[HSE06 ΔSCF on r2SCAN+rVV10 geometries] hydroxylated bixbyite In2O3(111), with 3.4 bridging OH per nm², surface In atom (bonded to 5 O; 1.5 Å below the adsorbate-free surface's top heavy atom) beside the adsorbed product of the step O-GaMe2* + H2O → O-GaMe(OH)* + CH4 (earlier: GaMe3 binds at O-H and loses Me as CH4), coverage 0.56 per nm² (remark: its lab check passed, but had no case like this; the product may have lower forms): indium 3d5/2 core-electron binding energy shift (ΔCEBE) from the same level in the substrate = 0.56 eV
[HSE06 ΔSCF on r2SCAN+rVV10 geometries] low-cristobalite SiO2 (101) facet terminated by single silanols at 4.9/nm², In atom (in CH2In; bonded to C, and to 2 O of the surface) of the adsorbed product of the step O-InMe2* → O-In(CH2)* + CH4 (earlier: InMe3 binds at O-H and loses Me as CH4), coverage 0.61 per nm² (remark: not checked against measurements; the product may have lower forms): XPS chemical shift of In 3d5/2 referenced to In bound to 3 C in gaseous In(CH3)3 = 0.49 eV